Simulation summary

SiO₂/Si₀.₂₅Ge₀.₇₅(001) stack (unstrained substrate), Si atom (bonded to 2 O at 1.62 to 1.65 Å and 2 Ge at 2.32 to 2.37 Å; 0.9 Å into the Si0.25Ge0.75 from the interface) in a stack
functional: HSE
remark: one small model of the interface; the alloy is an ordered stand-in
q_Si (IAO, ground state): 1.08 e

gas-phase dissociative ionization e⁻ + CNMe → CN + CH3⁺ + 2 e⁻, parent molecule: methyl isocyanide
functional: r²SCAN-D4//ωB97X-D3(BJ)
0 K thermochemical threshold energy: 14.16 eV

gas-phase conversion of RhCl₃ to Rh(SiH₃)Cl₂ via silylation by SiH₄ with release of HCl
functional: ωB97X-D3(BJ)
remark: a ground state's spin is unsure
reacting Rh-Cl bond length in reactant 1: 2.16 Å
MBO of the reacting Rh–Cl bond in reactant 1: 1.09
Hirshfeld charge q_Rh in reactant 1: 0.47 e

decomposition of adsorbed CCHCH₂CHCCCH₂CO to adsorbed CH₂CCCHCH₂CHC and adsorbed CO on the Ir(111) surface
functional: harmonic transition-state theory on r²SCAN+rVV10//rev-vdW-DF2
remark: the same calculation in rev-vdW-DF2 missed its lab check on barriers
log10 k_fwd (s⁻¹) at 200 °C: 5.1
log10 k_fwd (s⁻¹) at 300 °C: 6.6
log10 k_fwd (s⁻¹) at 400 °C: 7.7
log10 of the reverse reaction rate per site in s⁻¹ at unit coverages and 300 °C: 0.1

fluorinated bixbyite In2O3(111), with 3.4 bridging F per nm², surface In atom (bonded to 5 O and F; 1.3 Å below the surface's top heavy atom; one of 3 alike)
functional: r²SCAN ΔSCF on r²SCAN+rVV10 geometries
remark: its lab check passed, but had no case like this; its calibration, in a metal, may not carry over
indium 3d5/2 ionisation energy referred to the vacuum level and calibrated against one measured line: 450.08 eV

unsupported 6-cation-layer HfO₂ (100) slab cleaved from the monoclinic P21/c phase, with 1 H2O taken up on each face per 27 Å² cell
functional: one-shot HSE06 on r²SCAN+rVV10 orbitals and geometries
remark: not checked against measurements; sensitive to the arrangement of H; the k-mesh can miss a band edge
IP (average of both sides): 7.71 eV
mean of the top- and bottom-surface EAs: 1.81 eV
calculated energy band gap (counting any surface states): 5.90 eV

dissociative ionization of gaseous BiCl₂ into BiCl + Cl⁺ + 2 e⁻ by electron impact
functional: r²SCAN-D4//ωB97X-D3(BJ)
remark: not checked against measurements
0 K thermochemical threshold energy: 15.83 eV

(2×1)-reconstructed Si(100) surface with each dimer atom capped by a single Cl, etch step (*Si)2(*SiCl)Si• + CF4(g) → (*Si)2(*SiCl)SiF + CF3(g) (the dangling bond taking F from CF4), 1.18 nm² cell
functional: transition-state theory on rev-vdW-DF2//r²SCAN+rVV10
remark: r2SCAN+rVV10 missed its lab check on barriers; semilocal DFT tends to lower or remove radicals' barriers
log₁₀[r(1 Torr, 25 °C)/s⁻¹] for reaction from the gas phase (r per free site): -9.9
log₁₀[r(1 Torr, 250 °C)/s⁻¹] for reaction from the gas phase (r per free site): -4.1
log₁₀[r(1 Torr, 600 °C)/s⁻¹] for reaction from the gas phase (r per free site): -0.8
base-10 logarithm of the first-order rate constant in s⁻¹ for reaction of the adsorbed reactant at 25 °C: -1.9
base-10 logarithm of the first-order rate constant in s⁻¹ for reaction of the adsorbed reactant at 250 °C: 4.5